When CeAlSn (I41md) (-2.4% biaxial strain in the (001) plane) is calculated with PBEsol, the lattice constant a is 4.248 Å, the lattice constant c is 16.08 Å, the density is 6.544 g/cm³, the mean distance to the nearest neighbour is 2.794 Å, the shortest distance from Ce to its first shell of neighbours is 3.265 Å and the longest distance from Ce to its first shell of neighbours is 3.466 Å. When V4Mn3AgO12 (No. 12) is calculated with PBE+U, the lattice constant a is 10.53 Å, the lattice constant b is 7.518 Å, the lattice constant c is 7.472 Å and the β of the conventional cell is 134.4 °. We ran PBE on TiTaNb5Ru7 (No. 38) (-2% uniaxial deformation along [100]) and found that its lattice constant a is 3.018 Å, its lattice constant b is 4.489 Å, its lattice constant c is 32.50 Å, its density is 10.57 g/cm³, its mean distance to the nearest neighbour is 2.655 Å and its shortest distance from Ru to its first shell of neighbours is 2.556 Å. When PdNiGe2 (Pmn21) is calculated with PBE, the lattice constant a is 3.567 Å, the lattice constant b is 5.618 Å, the lattice constant c is 6.085 Å, the density is 8.454 g/cm³, the mean distance to the nearest neighbour is 2.438 Å and the shortest distance from Ni to its first shell of neighbours is 2.448 Å. We ran PBE on CuZnO2 (No. 187) and found that its lattice constant a is 3.511 Å, its lattice constant c is 4.308 Å, its density is 5.809 g/cm³ and its mean distance to the nearest neighbour is 2.027 Å. In the lab, CaB2SnO6 (nordenskioldite, dolomite type, R-3) at ambient pressure shows a = 4.858, c = 16.08 Å. In the lab, CaB2SnO6 (nordenskiöldine, R-3) at ambient pressure shows a density of 4.2 g/cm³. When dolomite-type CaB2SnO6 (pressure: 12 GPa) is calculated with PBE, the lattice constant a is 4.831 Å, the lattice constant c is 15.44 Å, the density is 4.414 g/cm³, the mean distance to the nearest neighbour is 1.532 Å, the shortest distance from Ca to its first shell of neighbours is 2.293 Å and the longest distance from Ca to its first shell of neighbours is 2.293 Å. When Fe3Co2Ni (Cmmm) is calculated with PBE, the lattice constant a is 3.908 Å, the lattice constant b is 11.73 Å, the lattice constant c is 3.005 Å, the density is 8.295 g/cm³, the mean distance to the nearest neighbour is 2.455 Å and the shortest distance from Co to its first shell of neighbours is 2.445 Å. When Mo2PtAg (No. 25) (+2% uniaxial deformation along [001]) is calculated with PBE, the lattice constant a is 2.734 Å, the lattice constant b is 4.533 Å, the lattice constant c is 5.156 Å, the density is 12.86 g/cm³, the mean distance to the nearest neighbour is 2.734 Å and the shortest distance from Pt to its first shell of neighbours is 2.734 Å. We ran PBEsol on InGaAsSb (No. 160) (-1% uniaxial deformation along [0001]) and found that its lattice constant a is 4.320 Å, its lattice constant c is 21.14 Å, its density is 5.561 g/cm³, its mean distance to the nearest neighbour is 2.604 Å, its shortest distance from In to its first shell of neighbours is 2.618 Å and its longest distance from In to its first shell of neighbours is 2.736 Å. When TiFe (Pm-3m) at ambient pressure is measured, the density is 6.5 g/cm³ (298 K, as-cast). When TiFe (Pm-3m) at ambient pressure is measured, a = 2.979 Å. We ran PBE on TiFe (No. 221) (pressure: 2 GPa) and found that its lattice constant a is 2.944 Å, its density is 6.751 g/cm³, its mean distance to the nearest neighbour is 2.549 Å, its shortest distance from Ti to its first shell of neighbours is 2.549 Å, its longest distance from Ti to its first shell of neighbours is 2.549 Å and its change in volume is -1.034 %. When a nanosheet of HfVS4 (uniaxially strained in-plane by +0.8%, normal to a shortest lattice vector) is calculated with PBEsol, the lattice constant a is 3.388 Å, the lattice constant b is 5.937 Å, the mean distance to the nearest neighbour is 2.402 Å, the height between the outermost atoms is 2.950 Å, the shortest distance from S to its first shell of neighbours is 2.378 Å and the longest distance from S to its first shell of neighbours is 2.508 Å. When Ca2ScNbO6 (No. 123) (pressure: 4.5 GPa) is calculated with PBEsol, the lattice constant a is 3.952 Å, the lattice constant c is 7.952 Å, the density is 4.198 g/cm³, the mean distance to the nearest neighbour is 2.083 Å, the shortest distance from Sc to its first shell of neighbours is 1.976 Å and the longest distance from Sc to its first shell of neighbours is 2.052 Å.